compound; system; theory; remark; result
N-decorated interface (3.3 N/nm²) between two Si-terminated fluorite CoSi2(111) crystals; from bottom to top, no twist between close-packed directions, aligned leads; RPBE; "the same calculation in r2SCAN missed its lab check; an idealized interface; a lower structure may exist"; work of separation (at the weakest cut) 2.36 J/m²
[010](101) symmetric tilt grain boundary in C11b-type WSi2; -; r²SCAN; "not checked against measurements; the cut leaves faces that lie above the crystal's plain ones"; work of separation 4.71 J/m²
Σ37 (610)[001] symmetric tilt grain boundary in fcc Au; -; PBEsol; "not checked against measurements; a lower structure may exist"; work of separation 1.94 J/m²
MnP-type NiSi(010) / 3.5 F atoms nm⁻² / MnP-type NiSi(010); from bottom to top, no twist between close-packed directions; RPBE; "the same calculation in r2SCAN missed its lab check; an idealized interface; the parted faces rebuild"; work of separation (at the weakest cut) 1.60 J/m²
junction of one Al-terminated and one Al2-terminated θ-CuAl2(110) electrode separated by a layer of C with an areal density of 11.5 atoms nm⁻²; from bottom to top, no twist between close-packed directions; RPBE; "the same calculation in r2SCAN missed its lab check; an idealized interface; the parted faces rebuild; a lower structure may exist"; work of separation (at the weakest cut) 1.71 J/m²
Σ35 (513)[11-2] symmetric tilt grain boundary in fcc Rh; -; PBEsol; not checked against measurements; work of separation 4.48 J/m²
Σ5 (001) twist grain boundary in diamond-cubic Ge; -; PBEsol; not checked against measurements; work of separation 1.47 J/m²
the (31-42) twin boundary in hcp Zr; -; RPBE; "not checked against measurements; may depend on the cell's size; the boundary is a wide layer"; work of separation 2.55 J/m²
junction of two C11b-phase MoSi2(110) electrodes with interfacial C at an areal density of 2.8 atoms nm⁻²; from bottom to top, no twist between close-packed directions; RPBE; "the same calculation in r2SCAN missed its lab check; an idealized interface"; work of separation (at the weakest cut) 2.82 J/m²
Σ5 (110)/(7-10)[001] asymmetric tilt grain boundary in rock-salt TiN; -; PBEsol; "not checked against measurements; may depend on the cell's size"; work of separation 1.83 J/m²
the bcc Mo(001) / 15.1 O atoms per nm² / bcc Mo(001) junction; listed from the bottom up, close-packed rows parallel; RPBE; "the same calculation in r2SCAN missed its lab check; an idealized interface; a lower structure may exist"; work of separation (at the weakest cut) 1.58 J/m²
(21-33) boundary between twin-related grains of WC in the WC crystal structure; -; RPBE; not checked against measurements; work of separation 3.96 J/m²
the Σ29 (520)[001] symmetric tilt grain boundary in CsCl-type RhAl; -; PBEsol; not checked against measurements; work of separation 3.49 J/m²
the Σ9 (221)[1-10] symmetric tilt grain boundary in diamond-cubic C; -; PBEsol; not checked against measurements; work of separation 8.65 J/m²
bcc Mo(110) / 7.5 C atoms per nm² / CsCl-type NiAl(110) junction; from bottom to top, interface supercell of 9:6 surface cells, strain no more than 2.5%, close-packed rows 16° off those of the crystal before; PBEsol; "the same calculation in r2SCAN missed its lab check; an idealized interface"; work of separation (at the weakest cut) 3.36 J/m²
Σ55 (9-52)[11-2] symmetric tilt grain boundary in bcc Nb; -; RPBE; not checked against measurements; work of separation 3.08 J/m²
[010](101) symmetrical tilt boundary in β-tin; -; PBEsol; "not checked against measurements; the cut leaves faces that lie above the crystal's plain ones"; work of separation 0.97 J/m²
(32-52) TB in WC-type MoP; -; RPBE; not checked against measurements; work of separation 2.72 J/m²
Σ15 (5-12)[11-2] symmetric tilt grain boundary in bcc W; -; r²SCAN; not checked against measurements; work of separation 5.22 J/m²
the (110) twin boundary in β-Ga2O3; -; r²SCAN; "not checked against measurements; a lower structure may exist"; work of separation 1.78 J/m²
fcc Ir Σ9 (5 5 11)/(1 1 13) [1-10] asymmetric tilt GB; -; RPBE; not checked against measurements; work of separation 3.91 J/m²
CsCl-type RuAl Σ3 (110)/(114)[1-10] asymmetric tilt grain boundary; -; r²SCAN; not checked against measurements; work of separation 3.67 J/m²
asymmetric Σ3 (55-1)/(117) tilt boundary about [1-10] in rock-salt-structured ZrN; -; PBEsol; "not checked against measurements; a lower structure may exist; the cut leaves faces that lie above the crystal's plain ones"; work of separation 3.76 J/m²
Mo-terminated A15 Mo3Al(001) / 2.7 O atoms per nm² / AlMo2-terminated A15 Mo3Al(001) junction; from bottom to top, no twist between close-packed directions; PBEsol; "the same calculation in r2SCAN missed its lab check; an idealized interface"; work of separation (at the weakest cut) 4.46 J/m²
junction of two C49-phase ZrSi2(001) electrodes separated by a layer of O with an areal density of 2.4 atoms nm⁻²; from bottom to top, no twist between close-packed directions; PBEsol; "the same calculation in r2SCAN missed its lab check; an idealized interface"; work of separation (at the weakest cut) 2.59 J/m²
(-122) twin plane in monoclinic HfO2; -; PBEsol; not checked against measurements; work of separation 2.23 J/m²
the Σ25 (710)[001] symmetric tilt grain boundary in bcc Fe; -; r²SCAN; "not checked against measurements; r2SCAN probably overstates its magnetism"; work of separation 3.80 J/m²
the Σ5 (740)/(810)[001] asymmetric tilt grain boundary in fcc Cu; -; r²SCAN; not checked against measurements; work of separation 2.83 J/m²
Σ3 (0001) twin boundary in corundum Al2O3; -; PBEsol; not checked against measurements; work of separation 2.89 J/m²
Σ99(771)[1-10] symmetric tilt CSL boundary in face-centred cubic Al; -; PBEsol; not checked against measurements; work of separation 1.93 J/m²
Σ13 (320)[001] symmetric tilt grain boundary in rutile SnO2; -; HSE06; "not checked against measurements; may depend on the cell's size"; work of separation 1.03 J/m²
the Σ17 (410)[001] symmetric tilt grain boundary in CsCl-type NiAl; -; r²SCAN; not checked against measurements; work of separation 3.59 J/m²